The undissociated 60° dislocation in C (Fd-3m, #227) (Burgers vector 1/2⟨110⟩, line along ⟨110⟩, glide plane (111), core structure: glide set, with a 5/7 ring and its core atoms paired along the line, dipole array with cores 12 Å apart) was studied in r2SCAN (remark: not checked against measurements), where its shortest C-C bond (at the core) equals 1.45 Å and its longest C-C bond (at the core) equals 1.84 Å.